According to r²SCAN+SOC, ScFe3B2 (P6/mmm) has a magnetic anisotropy constant of 0.82 MJ/m³, a magnetic anisotropy energy of 0.11 meV per magnetic atom, a magnetic anisotropy field of 2.5 T, a magnetic hardness parameter of 1.21 and a bound on the energy product of 140 kJ/m³.

At the r²SCAN+SOC level, Cr8Mn (No. 139) shows a magnetic anisotropy constant of -0.012 MJ/m³ and a magnetic anisotropy energy of -0.0010 meV per magnetic atom.

At the r²SCAN+SOC level, SrCoAs2 (No. 129) shows a magnetic anisotropy constant of 0.65 MJ/m³ and a magnetic anisotropy energy of 0.34 meV per magnetic atom.

At the r²SCAN+SOC level, Mn4SnTe8 (No. 166) shows a magnetic anisotropy constant of -0.24 MJ/m³ and a magnetic anisotropy energy of -0.14 meV per magnetic atom.

According to r²SCAN+SOC, V3Cr2Ga3 (No. 44) has a magnetic anisotropy constant of 0.21 MJ/m³, a magnetic anisotropy energy of 0.030 meV per magnetic atom, a magnetic anisotropy field of 2.2 T, a magnetic hardness parameter of 2.11 and a bound on the energy product of 12 kJ/m³.

According to r²SCAN+SOC, Ca2Fe2Ni15 (No. 166) has a magnetic anisotropy constant of 0.19 MJ/m³, a magnetic anisotropy energy of 0.016 meV per magnetic atom, a magnetic anisotropy field of 0.64 T, a magnetic hardness parameter of 0.66 and a bound on the energy product of 108 kJ/m³.

At the r²SCAN+SOC level, Ni5Rh2Pt2 (No. 12) shows a magnetic anisotropy constant of 0.13 MJ/m³ and a magnetic anisotropy energy of 0.013 meV per magnetic atom.

According to r²SCAN+SOC, ScFePt6 (P4/mmm) has a magnetic anisotropy constant of -2.74 MJ/m³ and a magnetic anisotropy energy of -2.1 meV per magnetic atom.

According to r²SCAN+SOC, Sc2FePd9 (P4/mmm) has a magnetic anisotropy constant of -0.039 MJ/m³ and a magnetic anisotropy energy of -0.044 meV per magnetic atom.

At the r²SCAN+SOC level, Ta6NbFe5 (No. 71) shows a magnetic anisotropy constant of 0.088 MJ/m³ and a magnetic anisotropy energy of 0.020 meV per magnetic atom.

At the r²SCAN+SOC level, V5Ru2Rh (No. 139) shows a magnetic anisotropy constant of -0.054 MJ/m³ and a magnetic anisotropy energy of -0.0072 meV per magnetic atom.

At the r²SCAN+SOC level, LaFe2GeP (I4mm) shows a magnetic anisotropy constant of 0.59 MJ/m³ and a magnetic anisotropy energy of 0.16 meV per magnetic atom.

According to r²SCAN+SOC, CuFeS4 (No. 10) has a magnetic anisotropy constant of 0.024 MJ/m³ and a magnetic anisotropy energy of 0.013 meV per magnetic atom.

At the r²SCAN+SOC level, Fe2Pd8Si (No. 12) shows a magnetic anisotropy constant of 0.37 MJ/m³ and a magnetic anisotropy energy of 0.18 meV per magnetic atom.

According to r²SCAN+SOC, Fe4Ni3Pt4 (Immm) has a magnetic anisotropy constant of 0.94 MJ/m³, a magnetic anisotropy energy of 0.12 meV per magnetic atom, a magnetic anisotropy field of 1.8 T, a magnetic hardness parameter of 0.82 and a bound on the energy product of 345 kJ/m³.

At the r²SCAN+SOC level, ordered CoGa0.8Al0.2 (No. 123) shows a magnetic anisotropy constant of -0.054 MJ/m³ and a magnetic anisotropy energy of -0.0079 meV per magnetic atom.

According to r²SCAN+SOC, CrBAsO (No. 26) has a magnetic anisotropy constant of 0.092 MJ/m³ and a magnetic anisotropy energy of 0.028 meV per magnetic atom.

According to r²SCAN+SOC, Fe2Rh5Zn (No. 139) has a magnetic anisotropy constant of 0.65 MJ/m³ and a magnetic anisotropy energy of 0.22 meV per magnetic atom.

According to r²SCAN+SOC, Hf3VP4 (P3m1) has a magnetic anisotropy constant of 0.0067 MJ/m³ and a magnetic anisotropy energy of 0.0058 meV per magnetic atom.

At the r²SCAN+SOC level, Fe2CoPt6 (No. 69) shows a magnetic anisotropy constant of 0.066 MJ/m³ and a magnetic anisotropy energy of 0.018 meV per magnetic atom.

According to r²SCAN+SOC, Fe5Ir (No. 65) has a magnetic anisotropy constant of 2.21 MJ/m³, a magnetic anisotropy energy of 0.20 meV per magnetic atom, a magnetic anisotropy field of 2.4 T, a magnetic hardness parameter of 0.72 and a bound on the energy product of 1053 kJ/m³.

According to r²SCAN+SOC, NbV2Al (No. 123) has a magnetic anisotropy constant of -0.089 MJ/m³ and a magnetic anisotropy energy of -0.017 meV per magnetic atom.

At the r²SCAN+SOC level, Gd2Ti2O7 (C2/m) shows a magnetic anisotropy constant of 0.28 MJ/m³ and a magnetic anisotropy energy of 0.14 meV per magnetic atom.

At the r²SCAN+SOC level, ZrFeZn (No. 74) shows a magnetic anisotropy constant of 0.20 MJ/m³, a magnetic anisotropy energy of 0.060 meV per magnetic atom, a magnetic anisotropy field of 1.5 T, a magnetic hardness parameter of 1.47 and a bound on the energy product of 24 kJ/m³.